First-principles data

[PET-MAD-S 1.6 (machine-learned potential)] Sc₃As₂Te in P3̄m1, #164: C44 = 56.67 GPa, Poisson's ratio (Voigt–Reuss–Hill average) = 0.233, vL (polycrystal) = 5.245 km s⁻¹, polycrystalline shear wave velocity = 3.096 km s⁻¹, elastic-constant Debye temperature TD = 363.7 K
[SevenNet-l3i5 (machine-learned potential)] Ag₂Cu₇ in P3̄1m, #162, with the lattice vectors of Ni₂Cu₇: C44 = 43.24 GPa, Poisson's ratio (Voigt–Reuss–Hill average) = 0.416, vL (polycrystal) = 6.080 km s⁻¹, polycrystalline shear wave velocity = 2.311 km s⁻¹, elastic-constant Debye temperature TD = 346.1 K
[PET-OMat-S (machine-learned potential)] Sc4FeZn3 in P4/mmm: C44 = 46.44 GPa, Poisson's ratio (Voigt–Reuss–Hill average) = 0.289, vL (polycrystal) = 5.015 km s⁻¹, polycrystalline shear wave velocity = 2.732 km s⁻¹, elastic-constant Debye temperature TD = 346.8 K
[GFN1-xTB (tight binding)] Pd₆Cu in R3̄, #148: C44 = 13.29 GPa, Poisson's ratio (Voigt–Reuss–Hill average) = 0.446, vL (polycrystal) = 3.836 km s⁻¹, polycrystalline shear wave velocity = 1.202 km s⁻¹, elastic-constant Debye temperature TD = 163.6 K
[GFN1-xTB (tight binding)] GeSi₃ in P4̄m2, #115: C44 = 52.39 GPa, Poisson's ratio (Voigt–Reuss–Hill average) = 0.274, Vickers hardness predicted by an empirical model = 6.503 GPa, vL (polycrystal) = 6.925 km s⁻¹, polycrystalline shear wave velocity = 3.862 km s⁻¹, elastic-constant Debye temperature TD = 453.1 K
[GGA-PBEsol] CaB₂O₃F₂ in P31m, #157: C44 = 10.00 GPa
[DFT-LDA] Rb₂KNF₆ in Fm3̄m, #225: C44 = 13.60 GPa, Poisson's ratio (Voigt–Reuss–Hill average) = 0.317, vL (polycrystal) = 4.714 km s⁻¹, polycrystalline shear wave velocity = 2.439 km s⁻¹, elastic-constant Debye temperature TD = 332.5 K
[MACE-MPA-0 (machine-learned potential)] TiZr₈ in P6/mmm, #191: C44 = 28.51 GPa, Poisson's ratio (Voigt–Reuss–Hill average) = 0.325, vL (polycrystal) = 4.669 km s⁻¹, polycrystalline shear wave velocity = 2.378 km s⁻¹, elastic-constant Debye temperature TD = 281.4 K